Simulation summary

compound & space group & case & theory & WF [eV] \\
\hline
Ca2Rh6B & Fm-3m & (111) surface, 14.0 Å film & r2SCAN & 3.89 \\
CrV$_5$(10-10) surface & P6$_3$/mmc & 12.8-Å-thick slab & LDA & 3.99 \\